Simulation summary

Calculations on a (0 1 0)-oriented surface of InAsO₄·H₂O (space group P1̄, triclinic) (O-terminated, with H beneath) with DFT (r2SCAN) yield an outer atoms move out from slab middle (O) of 0.03 Å. With DFT (r2SCAN), we obtain for the (110) surface of ZrHg3 (space group Pm-3m) (ending in half a plane of Hg over ZrHg) an outer atoms move out from slab middle (Hg) of -0.11 Å. With DFT (r2SCAN), we obtain for a (1 0 1)-oriented surface of GaCuSr₂O₃S (space group P4/nmm, tetragonal) (O-terminated, with Ga beneath) an outer atoms move out from slab middle (O) of 0.04 Å. Calculations on the (110) surface of AgTe2Se (space group I4mm) (ending in AgTe2Se over AgTe2Se) with r²SCAN+rVV10 yield an outer atoms move out from slab middle (Se) of -0.14 Å and an outer atoms move out from slab middle (Ag) of -0.14 Å. With DFT (r2SCAN), we obtain for a (1 1 0)-oriented surface of L12 PtFe₃ (space group Pm3̄m, cubic) (terminated by a half-occupied layer of Fe, with FePt beneath) an outer atoms move out from slab middle (Fe) of -0.31 Å. With r²SCAN+U, we obtain for the (31-1) surface of Ba2LaMoO6 (space group C2/m) (ending in O over O and O) an outer atoms move out from slab middle (O) of -0.43 Å. With DFT (r2SCAN), we obtain for a (1 2 1)-oriented surface of ScGdS₃ (space group Pnma, orthorhombic) (S-terminated, with 2 S beneath) an outer atoms move out from slab middle (S) of -0.09 Å. With DFT (r2SCAN), we obtain for a (1 1 0)-oriented surface of orthorhombic CoSb₂ (Sb-terminated, with Sb and 2 Co beneath) an outer atoms move out from slab middle (Sb) of -0.30 Å.